Calculated properties

CH$_3$CH$_2$OH(ads) → CH$_3$CHOH(ads) + H(ads) on acetylacetonate-covered Rh(111) (1.9 ligands/nm²) (1.57 nm² cell, acac: acetylacetonate) was studied in rev-vdW-DF2 (remark: this method missed its lab check on clean surfaces' barriers), where its activation barrier from the adsorbed reactant equals 0.83 eV and its reverse activation barrier from the separately adsorbed products equals 0.61 eV. *Ta(CH$_3$O)$_4$ decomposition to *Ta(CH$_3$O)$_3$ + *CH$_3$O over the Al-terminated (110) facet of Al$_3$Ta already covered by 10.8 O adatoms per nm² (surface cell area 1.4 nm²) was studied in r2SCAN+rVV10//rev-vdW-DF2 (remark: the same calculation in rev-vdW-DF2 missed its lab check on clean surfaces' barriers; the surface itself rearranges; the layer rearranges into a lower form than its reference; the layer has a lower arrangement that the search missed; the barrier may be too high, as the path starts above the reactants' lowest state; the saddle has no imaginary mode on a rigid slab; counts from the reactant's rearranged layer; the barrier may be too low, as DFT didn't follow the whole path), where its activation barrier from the adsorbed reactant equals 1.61 eV. the reaction MoH2(EtCp)2* → MoH(EtCp)2* + H* on Mo(110) precovered with 9.1 CO per nm² (1.75 nm² cell) was studied in rev-vdW-DF2 (remark: this method missed its lab check on clean surfaces' barriers; an adsorbate's ring lies on the surface, and has nearly left its metal; an adsorbed state may be short-lived), where its activation barrier from the adsorbed reactant equals 0.34 eV. the step CH$_3$CH(CH$_3$)NC(CH$_3$)NC(CH$_3$)CH$_3$* → CH$_3$CH(CH$_3$)NC(CH$_3$)N* + CH$_3$CCH$_3$* on the θ phase of CuAl$_2$, (101) facet, Al/Cu-terminated was studied in RPBE//rev-vdW-DF2, where its activation barrier from the adsorbed reactant equals 0.88 eV and its energy of the transition state relative to the gas-phase reactant equals 0.49 eV. Within r2SCAN+rVV10//rev-vdW-DF2, ring-opening reaction of cyclo[C(CH3)(NCH3)N(CH3)SiH]* to adsorbed SiHC(CH3)(NCH3)2 over Ni(111) (remark: the same calculation in rev-vdW-DF2 missed its lab check; only an estimate, as no saddle converged; further bonds break past the saddle) is found to have an activation barrier from the adsorbed reactant of 1.86 eV. the reaction CH3C(CH)OH* → CH3C(C)OH* + H* on Ir(100) was studied in r2SCAN+rVV10//rev-vdW-DF2 (remark: the same calculation in rev-vdW-DF2 missed its lab check), where its activation barrier from the adsorbed reactant equals 0.60 eV. Within r2SCAN+rVV10//rev-vdW-DF2, the reaction Ni(iPr-dad)* → Ni(CH3CH(CH3)NCHCHNC(CH3)CH3)* + H* on Ni/Si-terminated NiSi(010) (axes b < a < c) (iPr-dad: 1,4-diisopropyl-1,4-diazabutadiene) (remark: the same calculation in rev-vdW-DF2 missed its lab check; the surface itself rearranges) is found to have an activation barrier from the adsorbed reactant of 0.67 eV. Within RPBE//rev-vdW-DF2, the reaction CoCp(CO)2* → CoCp(CO)* + CO* on Co/Si-terminated CoSi(100) precovered with 6.4 Cl per nm² (surface cell area 1.56 nm²) (remark: the surface itself rearranges; the layer rearranges into a higher form than its reference, and a lower one may exist; the barrier may be too high, as the path starts above the reactants' lowest state; the reactant is unbound in this method, so this means little) is found to have an activation barrier from the adsorbed reactant of 1.23 eV.